Simulation summary

Crystal; Symmetry; System; Method; Result
Ba₃O₇PdSc₂; No. 123; -; DFT-HSE06; computed least direct gap 0.92 eV
Ga₁₂K₄P₁₀Zn; No. 217; temperature: 600, bands: hse06, carriers: electrons, doping: 19; strained cells' stresses (r2SCAN); longitudinal modulus, as AMSET was given it 130 GPa
K₅Ni₆O₁₂; No. 1; -; r2SCAN+U; "shear modulus 23 GPa; Young's modulus 58 GPa"
CaCuP₃; No. 19; -; DFT-r2SCAN; volume 18.8 Å³ per atom